Computed values

## AlPCl8 in No. 81
DFT (PBE) results
atomic volume: 40 Å^3/atom

## tetragonal BaO2
hybrid DFT (HSE06) results
enthalpy of formation: -1.9 eV/atom
expt.: formation enthalpy -644 kJ/mol, or -2.22 eV/atom (tetragonal)

## CsLuS2 in No. 194
DFT (r2SCAN) results
atomic volume: 28 Å^3/atom

## MnThNb2O8 in No. 5
r²SCAN+U results
net magnetization: 0.0 μB/atom

## rutile CrO2, element: Li
r²SCAN+U results
average Li binding energy at interstitial sites: 3.00 eV/atom
V_avg for Li intercalation: 3.00 V
volumetric strain ΔV/V_0 due to filling with Li: 16.7 %
lithium uptake in atoms per formula unit: 1
energy of the Li-filled structure relative to competing phases: 102 meV atom⁻¹

## AgBiS2 in R-3m
r²SCANh results
enthalpy of formation: -0.3 eV/atom
expt.: AgBiS2 (phase not stated): formation enthalpy -118.6 kJ/mol (298 K, EMF)

## O in No. 12
DFT (r2SCAN) results
theoretical density: 2.18 g/cm3
formation energy ΔE_cp relative to the most competing phases: 161 meV atom⁻¹
E_coh per atom: 2.71 eV/atom
expt.: O (cubic, Pm-3n): cohesive energy 2.6 eV per atom; O2 (solid): density 1.542 g/cm³ (4.2 K)

## Sr3BiO3Cl3 in Pnma
r²SCAN+rVV10 results
enthalpy of formation: -2.7 eV/atom

## Ca2CrRuO6 in No. 14, transition: Curie
r²SCAN linear response, Monte Carlo results
Curie point from linear-response theory: 420 K

## MnFeO2 in I41/a
r²SCAN+U results
net magnetization: 0.0 μB/atom

## Tl3VO4 in I-42m
DFT (r2SCAN) results
calculated band gap: 1.4 eV

## Na2Mn2As2O7(AsO4) in C2
PBE+U results
theoretical density: 3.52 g/cm3
DOS at E_F: 0.13 per eV per atom

## Li2Fe3O4(AsO4) in Imm2
r²SCAN+U results
atomic volume: 10 Å^3/atom

## PbMnTeO6 in No. 149
r²SCAN+rVV10 results
theoretical density: 6.67 g/cm3
formation energy ΔE_cp relative to the most competing phases: -32 meV atom⁻¹
E_coh per atom: 4.47 eV/atom
expt.: PbMnTeO6 (kuranakhite): density 6.7 g/cm³ (X-ray density)

## CsCaCl3 in No. 167
evGW0 from r²SCAN results
E_g^dir (evGW₀): 8.94 eV

## SrMn2OF4 in No. 88
r²SCAN+U results
theoretical density: 4.34 g/cm3
formation energy ΔE_cp relative to the most competing phases: 110 meV atom⁻¹

## BaSi7P10 in No. 1
DFT (r2SCAN) results
shear elastic modulus: 41.3 GPa
E-modulus: 101 GPa

## CdInI3 in No. 63
DFT (r2SCAN) results
calculated minimum direct energy gap: 2.22 eV

## (SeCl3)(ClO4) in No. 147
r²SCAN+D4 results
net magnetization: 0.0 μB/atom

## VCrP in P4/nmm
DFT (PBE) results
net magnetization: 0.0 μB/atom

## Na2PtO2 in No. 71
DFT (r2SCAN) results
shear elastic modulus: 31 GPa
E-modulus: 83 GPa

## Tl2Mg3Se4 in No. 72
r²SCAN+rVV10 results
atomic volume: 27 Å^3/atom

## TiOBr in No. 59
DFT (PBE) results
net magnetization: 0.0 μB/atom

## BeH2 in I-42d
DFT (r2SCAN) results
theoretical density: 0.76 g/cm3
formation energy ΔE_cp relative to the most competing phases: -85 meV atom⁻¹
E_coh per atom: 2.91 eV/atom
expt.: BeH2 (amorphous): density 0.65 g/cm³ (298 K)